First-principles data

## α-cristobalite SiO₂(101) with a single-silanol density of 4.9 nm⁻², reaction O-H* + O-AlMe(OiPr)* → (O)2Al(OiPr)* + CH4 (later ligand exchange; following O-H* + AlMe2(OiPr) → O-AlMe(OiPr)* + CH4; the grafted Al is bonded to one O and one OH of the surface), calculated in a cell of 1.63 square nanometers
r2SCAN+rVV10 results
TS bond length of the new H-C bond: 1.52 Å
TS bond length of the new Al-O bond: 1.85 Å
saddle-point distance R(O···H) of the bond broken in the reaction: 1.17 Å
saddle-point distance R(Al···C) of the bond broken in the reaction: 2.05 Å
transition-state ν_imag (lower bound): 1156 1/cm